Task: estimate the PBEsol, quasi-harmonic to first order result for Si2 Zr3 in No. 127.
Answer: average linear thermal expansion coefficient at room temperature (PBEsol) 7.1 ppm/°C, mean linear CTE (300–1000 K, PBEsol) 7.9 ppm/°C, Grüneisen γ (PBEsol, 300 K) 1.43 and isochoric thermal pressure coefficient at room temperature calculated with the PBEsol functional 2.97 MPa/K

Task: estimate the HSE06 result for P2 Rb2 Sn1 in No. 72.
Answer: calculated smallest direct band-gap energy E<sub>g</sub>,dir 2.27 eV

Task: estimate the r2SCAN result for Zr5Si3C in P63/mcm.
Answer: atomic volume 17 Å^3/atom

Task: estimate the r2SCAN result for Al1 B4 Fe4 in No. 71.
Answer: atomic volume 9 Å^3/atom

Q: What does r2SCAN give for Ge2 Pd1 Sr1 in No. 63?
A: The line resistivity at 8 nm linewidth and 300 K (square cross-section, r2SCAN) is 31.4 μΩ cm.

Task: estimate the r2SCAN result for Cd1 O7 Si2 Sr2 in No. 113.
Answer: net spin moment 0.0 μ_B/atom

Task: estimate the r2SCAN result for Li3Pt in P63/mmc.
Answer: net spin moment 0.0 μ_B/atom

Q: What does a learned potential give for Bi2 Rb1 Zn2 in No. 139 (pair: Bi Zn)?
A: The lowest two-atom swap energy from a machine-learned potential is 1.97 eV and the ML-potential energy of the most stable other small-cell ordering relative to this one is 296 meV atom⁻¹.